DFT results

[vdW-DF] monoclinic TaNb3AsP3 (Cm): calculated energy gap = 0.00 eV